Simulation summary

| compound | system | theory | remark | result |
|---|---|---|---|---|
| cleavage of chlorine from surface-bound SiClI₂, with SiI₂ and Cl both staying adsorbed, on CoSi₂(111) terminated by silicon | - | r2SCAN+rVV10//rev-vdW-DF2 | not checked against measurements | ΔrE for separately adsorbed species -0.19 eV |
| CH₂CH* + O* → CH₂C* + OH* on Rh(211) | - | r2SCAN+rVV10//rev-vdW-DF2 | not checked against measurements; the slab's lower magnetic state isn't used | ΔrE for separately adsorbed species -0.69 eV |
| reaction Cu(P(CH3)3)(acac)* + H* → Cu(P(CH3)3)* + Hacac* on Cu(111) | Hacac: acetylacetone (enol), acac: acetylacetonate | r2SCAN+rVV10//rev-vdW-DF2 | this method puts whole depositions too far uphill | ΔrE for separately adsorbed species 0.56 eV |
| (110) surface of CuCl | ligand transfer Cl* + H(Me2amd) → Me2amd* + HCl (Me2amd = N,N'-dimethylacetamidinate), which hands Me2amd to a top Cu atom (originally bonded to 3 Cl), cell area 1.60 nm² | r2SCAN+rVV10 | not checked against measurements; the product has a lower form; the whole slab distorted, so it may not be the real surface | reaction energy from the separated reactants to the separated products 0.34 eV; ΔE_des of the gaseous product 0.38 eV |